Computed values

formula, case, theory, remark, bond dissociation energy at 0 K [eV]
gas-phase dissociation BCl2(NMe2) → BCl(NMe2) + Cl, -, B2GP-PLYP-D3(BJ)//ωB97X-D3(BJ), not checked against measurements, 5.08
the gas-phase dissociation TaF4(SMe) → TaF3(SMe) + F, -, B2GP-PLYP-D3(BJ)//ωB97X-D3(BJ), not checked against measurements, 5.99
dissociation of PS2 into PS and S in the gas phase, -, ωB97M-V//ωB97X-D3(BJ), not checked against measurements, 3.14
dissociation of SiHBrI into SiHI and Br in the gas phase, -, CCSD(T)//ωB97X-D3(BJ), not checked against measurements, 2.56
the gas-phase dissociation CuCp2 → CuCp + Cp, -, ωB97M-V//ωB97X-D3(BJ), not checked against measurements, 1.88
gas-phase dissociation GeF4(py) → GeF3(py) + F, py: pyridine, ωB97M-V//ωB97X-D3(BJ), not checked against measurements, 5.33
Mo(CO)2 + PH3 dissociation channel of the isolated Mo(CO)2(PH3) molecule, -, B2GP-PLYP-D3(BJ)//ωB97X-D3(BJ), not checked against measurements; a ground state's spin is unsure, 2.19
the gas-phase dissociation C2F6 → C2F5 + F, parent molecule: hexafluoroethane, CCSD(T)//ωB97X-D3(BJ), not checked against measurements, 5.37
gas-phase dissociation ReO2(NMe2) → ReO2 + NMe2, -, ωB97M-V//ωB97X-D3(BJ), not checked against measurements, 4.45
the gas-phase dissociation BiI → Bi + I, -, PBE0-D3(BJ)//ωB97X-D3(BJ), not checked against measurements, 2.23
gas-phase dissociation MoO2(NMe2) → MoO(NMe2) + O, -, B2GP-PLYP-D3(BJ)//ωB97X-D3(BJ), not checked against measurements, 6.88
Sb(SiH3)2 + SiH3 dissociation channel of the isolated Sb(SiH3)3 molecule, -, CCSD(T)//ωB97X-D3(BJ), not checked against measurements, 2.49
the gas-phase dissociation MgFCl → MgF + Cl, -, PBE0-D3(BJ)//ωB97X-D3(BJ), not checked against measurements, 4.60
the gas-phase dissociation i-C4H10 → tBu + H, parent molecule: isobutane, B2GP-PLYP-D3(BJ)//ωB97X-D3(BJ), not checked against measurements, 3.97
the gas-phase dissociation TiMe → Ti + CH3, -, CCSD(T)//ωB97X-D3(BJ), not checked against measurements; a ground state's spin is unsure, 1.99
dissociation of CF2BrI into CF2I and Br in the gas phase, -, r2SCAN-D4//ωB97X-D3(BJ), not checked against measurements, 2.58
dissociation of GeF2Br2 into GeF2Br and Br in the gas phase, -, B2GP-PLYP-D3(BJ)//ωB97X-D3(BJ), not checked against measurements, 3.27
gas-phase dissociation AlMe3(CO) → AlMe3 + CO, -, B2GP-PLYP-D3(BJ)//ωB97X-D3(BJ), not checked against measurements, 0.29
the gas-phase dissociation NbO2(OH) → NbO(OH) + O, -, PBE0-D3(BJ)//ωB97X-D3(BJ), not checked against measurements, 6.58
dissociation of C5F12 into CF3CF2CF2CF2CF2 and F in the gas phase, parent molecule: perfluoropentane, PBE0-D3(BJ)//ωB97X-D3(BJ), not checked against measurements, 5.11
gas-phase dissociation AlCl2(OiPr) → AlCl(OiPr) + Cl, -, CCSD(T)//ωB97X-D3(BJ), not checked against measurements, 5.05
the gas-phase dissociation SiMe(OH)2 → SiMe(OH) + OH, -, PBE0-D3(BJ)//ωB97X-D3(BJ), not checked against measurements, 3.96
the gas-phase dissociation MoOCl(OiPr) → MoCl(OiPr) + O, -, B2GP-PLYP-D3(BJ)//ωB97X-D3(BJ), not checked against measurements, 6.96
"gas-phase dissociation Fe(C4H6) → Fe + 1,3-C4H6", ligand: butadiene, ωB97M-V//ωB97X-D3(BJ), not checked against measurements, 0.75
gas-phase dissociation SiCl2(SMe) → SiCl(SMe) + Cl, -, CCSD(T)//ωB97X-D3(BJ), not checked against measurements, 2.76
dissociation of PFBr into PBr and F in the gas phase, -, CCSD(T)//ωB97X-D3(BJ), not checked against measurements, 4.72
the gas-phase dissociation Si(CH2SiMe3)F3 → Si(CH2SiMe3)F2 + F, -, B2GP-PLYP-D3(BJ)//ωB97X-D3(BJ), not checked against measurements, 6.97
TeO(OH) + OH dissociation channel of the isolated TeO(OH)2 molecule, -, B2GP-PLYP-D3(BJ)//ωB97X-D3(BJ), not checked against measurements, 3.14
TaO + OH dissociation channel of the isolated TaO(OH) molecule, -, r2SCAN-D4//ωB97X-D3(BJ), not checked against measurements, 5.14
dissociation of TiH2Cl2 into TiH2Cl and Cl in the gas phase, -, r2SCAN-D4//ωB97X-D3(BJ), not checked against measurements, 4.62
gas-phase VI homolysis to V and I, -, B2GP-PLYP-D3(BJ)//ωB97X-D3(BJ), "not checked against measurements; includes a large, rough spin-orbit shift; a ground state's spin is unsure", 2.91
gas-phase dissociation (SiMeCl2)2 → CH3SiClSiCl2CH3 + Cl, "parent molecule: 1,1,2,2-tetrachloro-1,2-dimethyldisilane", ωB97M-V//ωB97X-D3(BJ), not checked against measurements, 4.79